DFT results

r2SCAN+rVV10 run on nesquehonite (MgCO3·3H2O) finished: ΔH_f = -1.48 eV/atom [experiment: formation enthalpy -1977.3 kJ/mol for MgCO3(H2O)3 (nesquehonite, 298 K)]
DFT (r2SCAN) run on Pt2Sn (I4/mmm) finished: plasma frequency = 7.56 eV, v_F,rms = 11.3 ×10⁵ m/s, λ × ρ_0 = 9.90 ×10⁻¹⁶ Ω m², ħω_p,min = 6.95 eV, maximum plasma energy ħω_p = 8.64 eV, ρλ along the most favorable axis = 7.86 ×10⁻¹⁶ Ω m²
hybrid DFT (HSE06) run on manganese aluminate (Imma) finished: calculated bandgap = 3.14 eV
DFT (r2SCAN) run on Cs2Rb2RhO4 (C2/m) finished: energy above the convex hull = 3 meV atom⁻¹, energy of cohesion = 3.46 eV/atom, ρ_calc = 4.85 g/cm³
DFT (r2SCAN) run on SrZn5 (Cmcm) finished: unscreened intraband plasma energy = 4.61 eV, lowest principal unscreened plasma frequency = 4.25 eV, first (lowest) plasmon energy = 11.26 eV, solar absorptivity of the opaque material = 37 %, visible light transmission (VLT) through a 10 nm film = 16 %, hyperbolic bandwidth = 0.00 eV
r2SCAN+rVV10 run on Bi2S3 (R-3m) finished: average Bi Bader charge = 1.32 e, average S Bader charge = -0.88 e
r2SCAN+rVV10 run on NaCdPS4 (I-4) finished: in-plane electron effective mass m*_ab = 0.98 mₑ, electron effective mass along [001] = 0.83 mₑ
DFT (r2SCAN) run on FrSbBrF3 (P-1) finished: electric field gradient (EFG) V_zz at bromine nuclei = -11.1 ×10²¹ V/m², EFG asymmetry parameter η at the Br site = 0.17, abs(C_Q) for Br = 82.6 MHz, max. NQR freq. (Br) = 41.5 MHz
r2SCAN+rVV10 run on Cs3LaI6 (P4_2/m) finished: electric field gradient (EFG) V_zz at lanthanum nuclei = -2.25 ×10²¹ V/m², EFG asymmetry parameter η at the La site = 0.48, abs(C_Q) for La = 11.2 MHz, max. NQR freq. (La) = 2.34 MHz
r2SCAN+rVV10 run on K6O3Cl (P2_1/m) finished: average K Bader charge = 0.79 e, average O Bader charge = -1.30 e, average Cl Bader charge = -0.85 e
DFT (r2SCAN) run on La2AgIn3 (P3m1) finished: average QTAIM atomic volume of La = 25.0 Å³, average QTAIM atomic volume of Ag = 26.6 Å³, average QTAIM atomic volume of In = 30.2 Å³
DFT (r2SCAN) run on Th2Ni3ZnSi4 (P-4m2) finished: ΔH_f = -0.79 eV/atom
DFT (r2SCAN) run on NiRu3Ga4 (Pmmm) finished: absorption cross section per unit volume of a small sphere in water from 400 to 700 nm = 17 μm²/μm³, absorption cross section per unit volume of a small sphere in water from 700 to 1350 nm = 8.0 μm²/μm³
r2SCAN with spin–orbit coupling run on Ti5VZn2 (I4/mmm) finished: magnetization due to electron spin = 0.18 T
r2SCAN+rVV10 run on CsTlTiCl6 (P312) finished: ΔH_f = -1.84 eV/atom
DFT (r2SCAN) run on Ba2Ni3Al9 (C2/c) finished: plasma frequency = 2.61 eV, v_F,rms = 4.21 ×10⁵ m/s, λ × ρ_0 = 32.4 ×10⁻¹⁶ Ω m², ħω_p,min = 1.64 eV, maximum plasma energy ħω_p = 2.98 eV, ρλ along the most favorable axis = 25.3 ×10⁻¹⁶ Ω m²
DFT (r2SCAN) run on La3IrGa (P-1) finished: D(E_F) = 0.74 per eV per atom
DFT (r2SCAN) run on Pt2Cu5Ge (Pbam) finished: ΔH_f = -0.19 eV/atom
DFT (r2SCAN) run on LaY2Ir9 (R-3m) finished: occupation n_5d per Ir atom = 7.9, centre of gravity of the occupied Ir 5d states with respect to the Fermi energy = -3.06 eV
DFT (r2SCAN) run on HfZn (Pm-3m) finished: unscreened intraband plasma energy = 2.78 eV, first (lowest) plasmon energy = 16.13 eV, solar absorptivity of the opaque material = 44 %, visible light transmission (VLT) through a 10 nm film = 17 %, average interband contribution to Im(ε) in the 800–2500 nm range = 30
DFT (r2SCAN) run on HfTi2V (P4/mmm) finished: mean V spin magnetic moment including the spin polarization it induces = 3.26 μ_B
DFT (r2SCAN) run on ullmannite-type PdSbS (P213) finished: electric field gradient (EFG) V_zz at antimony nuclei = 23.6 ×10²¹ V/m², EFG asymmetry parameter η at the Sb site = 0.00, abs(C_Q) for Sb = 310 MHz, max. NQR freq. (Sb) = 93.0 MHz, electric field gradient (EFG) V_zz at sulfur nuclei = 5.15 ×10²¹ V/m², EFG asymmetry parameter η at the S site = 0.00
DFT (r2SCAN) run on HfVMn4 (R3m) finished: imaginary dielectric function ε_2 (interband only) at 0.5 eV = 48, imaginary dielectric function ε_2 (interband only) at 0.75 eV = 33, imaginary dielectric function ε_2 (interband only) at 1 eV = 29, imaginary dielectric function ε_2 (interband only) at 1.25 eV = 27, imaginary dielectric function ε_2 (interband only) at 1.5 eV = 26, imaginary dielectric function ε_2 (interband only) at 2 eV = 28
DFT (r2SCAN) run on Ti8CoCu3 (P4/mmm) finished: average Ti Bader charge = 0.70 e, average Co Bader charge = -1.47 e, average Cu Bader charge = -1.18 e